Simulation summary

## IrCu2Zn (space group I-4m2)
DFT-r2SCAN results
⟨V_Bader⟩(Ir): 18.3 Å³
⟨V_Bader⟩(Cu): 10.9 Å³
⟨V_Bader⟩(Zn): 10.5 Å³

## Sr3Au4In2 (space group C2/m)
DFT-r2SCAN results
density of states at the Fermi level with spin-orbit coupling: 0.55 per eV per atom

## MgVB4 (space group P6/mmm)
DFT-r2SCAN results
ε_2 at 0.5 eV excluding the intraband (Drude) term: 41
ε_2 at 0.75 eV excluding the intraband (Drude) term: 20
ε_2 at 1 eV excluding the intraband (Drude) term: 17
ε_2 at 1.25 eV excluding the intraband (Drude) term: 19
ε_2 at 1.5 eV excluding the intraband (Drude) term: 21
ε_2 at 2 eV excluding the intraband (Drude) term: 12

## Sr2AgAl3Ge4 (space group P-4m2)
DFT-r2SCAN results
ε′(633 nm): 7.6
imaginary part of the dielectric function at 633 nm: 20

## NdPtSn (space group Pnma)
DFT-r2SCAN results
Nd 5d electron count per atom (filled states): 2.1
mean energy of the filled neodymium 5d states measured from the Fermi level: -2.46 eV
Pt 5d electron count per atom (filled states): 9.0
mean energy of the filled platinum 5d states measured from the Fermi level: -3.38 eV
Sn 5s electron count per atom (filled states): 1.4
mean energy of the filled tin 5s states measured from the Fermi level: -7.80 eV

## Ba8IrIn2 (space group C2/m)
DFT-r2SCAN results
In 5p electron count per atom (filled states): 3.6
mean energy of the filled indium 5p states measured from the Fermi level: -0.73 eV

## Mg6AgSn (space group P4/mmm)
DFT-r2SCAN results
bulk modulus: 49 GPa

## Nb5Mo3 (space group P4/mmm)
DFT-r2SCAN results
bulk resistivity times mean free path along the axis where the product is largest: 9.78 ×10⁻¹⁶ Ω m²

## ScAm2NbO7 (space group Imma)
DFT-r2SCAN results
net spin moment: 1.09 μB/atom

## TaPd6Ag3 (space group P21/m)
DFT-r2SCAN results
average Bader charge of Ta: 1.64 e
average Bader charge of Pd: -0.32 e
average Bader charge of Ag: 0.09 e

## phenakite-type dilithium tetrafluoroberyllate
DFT-r2SCAN results
F 2p electron count per atom (filled states): 5.7
VBM-referenced center of mass of the occupied F 2p partial DOS: -1.38 eV

## Mg6ZnCrO8 (space group P4/mmm)
DFT-HSE06 results
max abs(m) in Cr atomic spheres: 3.20 Bohr magnetons

## Sr3Mg2Cu2P4 (space group P-3m1)
DFT-r2SCAN results
B/G ratio: 1.36
P-wave velocity V_P: 5.75 km s⁻¹
transverse sound velocity: 3.51 km s⁻¹
average sound velocity: 3.87 km s⁻¹
Θ_D: 413 K
minimum phonon thermal conductivity: 0.91 W/m-K

## SrLa3Cr4O12 (space group Cm)
r2SCAN+U results
max. atomic-sphere spin moment m_s: 2.21 Bohr magnetons

## Sc2Fe3Al (space group P63/mmc)
DFT-r2SCAN results
second-order elastic constant C11: 212 GPa
second-order elastic constant C12: 58.4 GPa
second-order elastic constant C13: 55.4 GPa
second-order elastic constant C33: 171 GPa
second-order elastic constant C44: 60.1 GPa

## CaAuF6 (space group P-1)
DFT-r2SCAN results
bulk modulus: 41 GPa

## La2Rh3CuSi4 (space group P-4m2)
DFT-r2SCAN results
ε_2 at 3 eV excluding the intraband (Drude) term: 9.5
ε_2 at 5 eV excluding the intraband (Drude) term: 8.1

## SnTaSe2 (space group P63/mmc)
DFT-r2SCAN results
minimum Ta–Se interatomic distance: 2.59 Å
minimum Sn–Se interatomic distance: 2.95 Å

## Sc6SnGe2Te3 (space group C2/m)
DFT-r2SCAN results
Te 5p contribution to N(E_F) in states per eV per Te atom: 0.060

## HgAl2TeSe3 (space group P1)
r2SCAN+rVV10 results
average Bader charge of Hg: 0.36 e
average Bader charge of Al: 2.17 e
average Bader charge of Te: -0.97 e
average Bader charge of Se: -1.24 e

## BaCaGe4 (space group Immm)
DFT-r2SCAN results
Ba 5p electron count per atom (filled states): 6.0
mean energy of the filled barium 5p states measured from the Fermi level: -13.74 eV
Ge 4s electron count per atom (filled states): 1.5
mean energy of the filled germanium 4s states measured from the Fermi level: -8.51 eV
Ge 4p electron count per atom (filled states): 3.1
mean energy of the filled germanium 4p states measured from the Fermi level: -3.03 eV

## Sc2MgNi3 (space group P4/mmm)
DFT-r2SCAN results
second-order elastic constant C11: 153 GPa
second-order elastic constant C12: 86.8 GPa
second-order elastic constant C13: 80.7 GPa
second-order elastic constant C33: 150 GPa
second-order elastic constant C44: 52.1 GPa
second-order elastic constant C66: 62.5 GPa

## BaSr2 (space group Cmcm)
DFT-r2SCAN results
modulus of elasticity in shear: 7.0 GPa
modulus of elasticity: 17.2 GPa
Poisson's ratio: 0.24
ρ_calc: 2.90 g/cm³
bulk modulus of elasticity: 10.8 GPa
elastic anisotropy index Aᵁ: 0.29

## Au8Zn5Ga (space group I-4)
DFT-r2SCAN results
Au 5d electron count per atom (filled states): 9.8
mean energy of the filled gold 5d states measured from the Fermi level: -4.74 eV
Zn 3d electron count per atom (filled states): 10
mean energy of the filled zinc 3d states measured from the Fermi level: -7.70 eV
Ga 4s electron count per atom (filled states): 1.6
mean energy of the filled gallium 4s states measured from the Fermi level: -6.21 eV